DFT results

Formula & Case & Functional & Remark & Result \\
\hline
aluminum–germanium co-doped tetragonal HfO2 (P42/nmc), on 12.5% and 6.25% of cation sites respectively, with 3.12% of O sites vacant as compensation & stress-free, one quasi-random Hf26Al4Ge2O62 cell & r2SCAN+rVV10 & this method missed its lab check; the tetragonal cell is distorted, and is tetragonal only on average & mean static permittivity (at fixed strain) 22.4; lowest principal static permittivity (at fixed strain) 18.3; middle principal static permittivity (at fixed strain) 22.8; highest principal static permittivity (at fixed strain) 26.1 \\
La-doped m-Hf0.5Zr0.5O2 (P21/c), 18.8 cat% La, with 4.69% compensating O vacancies & stress-free, one quasi-random Hf13Zr13La6O61 cell & HSE06 & the monoclinic phase is strongly distorted & mean static permittivity (at fixed strain) 20.3; lowest principal static permittivity (at fixed strain) 17.5; middle principal static permittivity (at fixed strain) 20.4; highest principal static permittivity (at fixed strain) 23.1 \\
NaCl-type MgO with 1 Be substituted for Mg per 16 formula units & (001) film clamped to the lattice of TiN, space group Cm, pseudocubic axes a ≤ b, single domain at 0 K and fixed strain & r2SCAN+rVV10 with PBEsol's Born charges and ε∞ & this method missed its lab check; r2SCAN+rVV10 misses the rise in permittivity seen in real (Be,Mg)O films & mean static permittivity 10.2; static permittivity normal to the film 9.00; static permittivity along a 10.8; static permittivity along b 10.8; static permittivity along c 9.00 \\
monoclinic (P21/c) Hf0.5Zr0.5O2 with Ca on 6.25% of the cation sites and W on 6.25% of the cation sites & stress-free, one quasi-random Hf14Zr14Ca2W2O64 cell & PBEsol & - & mean static permittivity (at fixed strain) 20.7; lowest principal static permittivity (at fixed strain) 16.9; middle principal static permittivity (at fixed strain) 21.8; highest principal static permittivity (at fixed strain) 23.5 \\
SrHfO3 (perovskite) & (001) film at -3% biaxial strain, space group I4/mcm, pseudocubic axes a ≤ b, single domain at 0 K and fixed strain & PBEsol & not checked against measurements; its symmetry isn't settled & mean static permittivity 27.6; static permittivity normal to the film 30.7; static permittivity along a 26.1; static permittivity along b 26.1; static permittivity along c 30.7 \\
rutile TiO2 supercell (8 formula units) containing 1 oxygen vacancy and 2 Ga substituting for Ti & lowest arrangement found, stress-free, space group P1, the ideal rutile cell's axes a ≤ b, single domain at 0 K and fixed strain & r2SCAN+rVV10 with PBEsol's Born charges and ε∞ & this method missed its lab check; a very soft mode makes the permittivity uncertain along one axis; functionals disagree on whether it's polar; the cell is polar, so this may be a frozen ferroelectric's response; undoped rutile TiO2 comes out much too soft & mean static permittivity 172; static permittivity along a 224; static permittivity along b 238; static permittivity along c 54.6 \\
HfO2:(Sc,F) in the polar Pca2₁ phase, 6.25% cation-site Sc and 3.12% anion-site F & stress-free, one quasi-random Hf30Sc2O62F2 cell & HSE06 & - & mean static permittivity (at fixed strain) 20.3; static permittivity along the long axis a (at fixed strain) 18.1; static permittivity along b (at fixed strain) 21.6; static permittivity along the polar axis c (at fixed strain) 21.4 \\
Gd-doped tetragonal (P42/nmc) ZrO2 with Gd on 12.5% of cation sites and compensating vacancies on 3.12% of O sites & clamped to the polar phase's (001) plane at 0% biaxial strain, in its own lowest orientation, one quasi-random Zr28Gd4O62 cell & r2SCAN+rVV10 & this method missed its lab check; the tetragonal cell is distorted, and is tetragonal only on average & mean static permittivity (at fixed strain) 37.9; static permittivity normal to the film (at fixed strain, with its fourfold axis in the film's plane) 35.9; lowest principal static permittivity (at fixed strain) 24.5; middle principal static permittivity (at fixed strain) 36.0; highest principal static permittivity (at fixed strain) 53.3 \\
polar orthorhombic Hf0.5Zr0.5O2 (space group Pca2_1) with 12.5% of the cations replaced by Ga and 12.5% by Nb & stress-free, one quasi-random Hf12Zr12Ga4Nb4O64 cell & r2SCAN+rVV10 & - & mean static permittivity (at fixed strain) 27.0; static permittivity along the long axis a (at fixed strain) 20.3; static permittivity along b (at fixed strain) 29.6; static permittivity along the polar axis c (at fixed strain) 30.9 \\
Gd-doped tetragonal (P42/nmc) Hf0.5Zr0.5O2 with Gd on 6.25% of cation sites and compensating vacancies on 1.56% of O sites & clamped to the polar phase's (001) plane at +3% biaxial strain, in its own lowest orientation, one quasi-random Hf15Zr15Gd2O63 cell & r2SCAN+rVV10 & this method missed its lab check; the tetragonal cell is distorted, and is tetragonal only on average & mean static permittivity (at fixed strain) 28.3; static permittivity normal to the film (at fixed strain, with its fourfold axis in the film's plane) 28.7; lowest principal static permittivity (at fixed strain) 22.8; middle principal static permittivity (at fixed strain) 30.0; highest principal static permittivity (at fixed strain) 32.1 \\
anatase TiO2 co-doped with 1 La on Ti and 1 Cl on O sites per 8 formula units & lowest arrangement found, stress-free, space group Cm, the ideal anatase cell's axes a ≤ b, single domain at 0 K and fixed strain & r2SCAN+rVV10 with PBEsol's Born charges and ε∞ & this method missed its lab check; the anatase cell is partly reconstructed; its symmetry isn't settled & mean static permittivity 26.3; static permittivity along a 33.9; static permittivity along b 22.3; static permittivity along c 22.8 \\
perovskite SrTiO3:Ba (7 Ba_Sr per 8 f.u.) & one quasi-random cell, stress-free, space group R3m, pseudocubic axes a ≤ b ≤ c, single domain at 0 K and fixed strain & PBEsol & the same calculation in r2SCAN+rVV10 missed its lab check; the cell is polar, so this may be a frozen ferroelectric's response; omits the quantum motion that keeps real SrTiO3 non-polar & mean static permittivity 65.2; static permittivity along a 65.2; static permittivity along b 65.2; static permittivity along c 65.2 \\
polar orthorhombic (Pca21) ZrO2 with Ge on 6.25% of the cation sites & (111) film at +1% biaxial strain, one quasi-random Zr30Ge2O64 cell & LDA & not checked against measurements & mean static permittivity (at fixed strain) 26.7; static permittivity normal to the film (at fixed strain) 27.4; mean optical permittivity 5.44; static permittivity along the long axis a (at fixed strain) 20.8; static permittivity along b (at fixed strain) 28.9; static permittivity along the polar axis c (at fixed strain) 30.4 \\
Hf0.5Zr0.5O2 in the tetragonal P42/nmc phase with 6.25% lanthanum and 6.25% tantalum substitution on the cation sublattice & stress-free, one quasi-random Hf14Zr14La2Ta2O64 cell & r2SCAN+rVV10 & this method missed its lab check & mean static permittivity (at fixed strain) 53.3; lowest principal static permittivity (at fixed strain) 22.1; middle principal static permittivity (at fixed strain) 68.4; highest principal static permittivity (at fixed strain) 69.5 \\
Hf0.5Zr0.5O2 in the tetragonal P42/nmc phase with 12.5% gadolinium and 12.5% niobium substitution on the cation sublattice & stress-free, one quasi-random Hf12Zr12Gd4Nb4O64 cell & r2SCAN+rVV10 & this method missed its lab check & mean static permittivity (at fixed strain) 36.6; lowest principal static permittivity (at fixed strain) 22.5; middle principal static permittivity (at fixed strain) 41.5; highest principal static permittivity (at fixed strain) 45.7 \\
Sc-doped tetragonal (P42/nmc) HfO2 with Sc on 6.25% of cation sites and compensating vacancies on 1.56% of O sites & clamped to the polar phase's (111) plane at +2% biaxial strain, in its own lowest orientation, one quasi-random Hf30Sc2O63 cell & LDA & the same calculation in r2SCAN+rVV10 missed its lab check; the tetragonal cell is distorted, and is tetragonal only on average & mean static permittivity (at fixed strain) 33.4; static permittivity normal to the film (at fixed strain, with its fourfold axis at about 55° to the film's normal) 27.5; lowest principal static permittivity (at fixed strain) 20.3; middle principal static permittivity (at fixed strain) 32.6; highest principal static permittivity (at fixed strain) 47.3 \\